r2SCAN predicts that wurtzite AlSb has an energy relative to zinc blende of 7.43 meV per atom.
WC predicts that GaN (space group R-3m) has an energy relative to zinc blende of 514.0 meV per atom.
GFN1-xTB (tight binding) predicts that wurtzite BP has an energy relative to zinc blende of 18.66 meV per atom.
vdW-DF-C09 predicts that BCT-ZnO has an energy relative to zinc blende of 48.85 meV per atom.
PET-OMat-S (machine-learned potential) predicts that hexagonal ZnSe (remark: doubtful: it includes the strain energy of another functional's geometry) has an energy relative to zinc blende of 1.76 meV per atom.
PET-OMat-S (machine-learned potential) predicts that rock-salt MgSe (space group Fm-3m) has an energy relative to zinc blende of 17.80 meV per atom.
LAK gives 2H-GaAs an energy relative to zinc blende of 13.71 meV per atom.
PET-MAD-S 1.6 (machine-learned potential) gives wurtzite BeTe (space group P63mc) an energy relative to zinc blende of 12.56 meV per atom.
r2SCAN predicts that wurtzite ZnTe has an energy relative to zinc blende of 5.68 meV per atom.
PET-OMAD-S+D3(BJ) (machine-learned potential) predicts that wurtzite BeS has an energy relative to zinc blende of 7.84 meV per atom.
PBEsol predicts that wurtzite InSb has an energy relative to zinc blende of 8.55 meV per atom.